* K₂ZnSbS₄H in P-1, No. 2, electron transport: HSE06+SOC maximum power factor per unit relaxation time (PF/τ) at 300 K 9.8 ×10¹⁰ W/(m K² s), maximum power factor per unit relaxation time (PF/τ) at 600 K 15 ×10¹⁰ W/(m K² s), maximum power factor per unit relaxation time (PF/τ) at 900 K 18 ×10¹⁰ W/(m K² s)
* magnesium iron hydride in Fm-3m, No. 225: DFT (r2SCAN) ε(0) 16.2